First-principles data

Within r²SCAN, Li4Cd2CS2 (#123) is found to have a V/N of 15.6 Å^3/atom.

phi-AgIn2 (I4/mcm) (-0.8% biaxial strain in the (001) plane) was studied in r²SCAN, where its ρ equals 8.380 g/cm^3 and its mean nearest-neighbour (NN) spacing equals 2.929 Å.

Within PBEsol, Ba8Sb4OH2 (I4/mmm) is found to have a V/N of 33.5 Å^3/atom.

KGdIr2S6 (P4/mmm) (at 4 GPa) was studied in PBEsol+U, where its DOS near EF (about ±0.2 eV) equals 0.770 states/eV per atom and its spin polarization near the Fermi level equals -2.08 %.